Computed values

cubic SrTiO3 in Pm-3m, vanadium (V, which isn't a vacancy) on Sr's site by DD-RSH-CAM → dNN(V–O) at q = +3 1.71 angstrom, distance of the V atom from the lattice site, charge +3 1.01 angstrom, dNN(V–O) at q = +2 1.73 angstrom, distance of the V atom from the lattice site, charge +2 1.13 angstrom, dNN(V–O) at q = +1 1.94 angstrom, distance of the V atom from the lattice site, charge +1 0.94 angstrom